First-principles data

| Compound | Case | Theory | Remark | Ea(from adsorbed state, 250 °C) in the Arrhenius rate law [eV] | log10 of the prefactor of the reaction from the adsorbed state in s⁻¹ at 250 °C | log10 of the first-order rate constant for reaction of the adsorbed species, in s⁻¹, at 250 °C | log kb (base 10, backward reaction, s⁻¹) at 250 °C | log10 of forward reaction events per site per second at 250 °C, disregarding the reverse reaction |
|---|---|---|---|---|---|---|---|---|
| clean TiN(100) | reaction Ru(EtCp)(dmpd) → Ru(EtCp)* + dmpd* (Ru(EtCp)(dmpd) = (2,4-dimethylpentadienyl)(ethylcyclopentadienyl)ruthenium), 1.16 nm² cell, gas at 10 Pa | transition-state theory on r2SCAN+rVV10 | this method missed its lab check on sticking probabilities; a higher saddle may lie on the way; crowded by its periodic images | 1.23 | 12.5 | 0.7 | 0.1 | -2.6 |